Calculated properties

| Compound | Case | Functional | Workfunction [eV] |
|---|---|---|---|
| CaNbRh2 | (110) thin film, with a thickness of about 9 Å, orientation given in the ordered crystal's own axes | HSE06 | 3.66 |